InGa2PSb2 (space group P3m1, no. 156), at p = 2 GPa; HSE06; D(E) averaged from about 0.2 eV below to about 0.2 eV above EF 0.045 states/eV per atom
AgPd intermetallic (space group P4/mmm, no. 123), 3/3 SL; LDA; D(E) averaged from about 0.4 eV below to about 0.4 eV above EF 0.928 states/eV per atom
CdZn6O7 (cadmium zinc oxide) (space group R3m, no. 160); HISS+SOC; calculated band gap 2.38 eV
NbBS (space group R-3m, no. 166), lattice fixed to that of NbBSe; LDA; D(E) averaged from about 0.2 eV below to about 0.2 eV above EF 0.195 states/eV per atom
K2CaCl4 (potassium calcium chloride) (space group C2/m, no. 12), +1% biaxial strain parallel to (010); LDA; strain energy 0.522 meV per atom; mean in-plane stress σ∥ (positive = tensile) 0.414 GPa
MgHg4S5 (magnesium mercury sulfide) (space group I-4m2, no. 119); r2SCAN+D3(BJ); V/N 24.9 Å³/atom
K3VO4 (potassium vanadium oxide) (space group I-42m, no. 121); r2SCANh; calculated band gap 4.98 eV
D022 Pd3In, ε_[110] = +0.75%, uniaxial; r2SCAN; mean strain normal to the load axis -0.284 %
K2AuCuS2 (potassium gold copper sulfide) (space group C2/m, no. 12), lattice fixed to that of K2AuCuSe2; PBEsol; softest optical mode frequency at q = 0 (negative if unstable) 40.88 cm⁻¹; orientationally averaged electronic relative permittivity εr,∞ 5.077; directionally averaged long-wavelength refractive index 2.253
Ni2Al intermetallic (space group Cmc21, no. 36), at p = 10 GPa; r2SCAN (remark: without LO-TO splitting); highest-frequency Γ mode without LO–TO splitting 404 cm⁻¹
W2Cu (space group P-3m1); EAM (force field); K0 219 GPa
Sc3Zr (space group P4/mmm); PBEsol; K0 63 GPa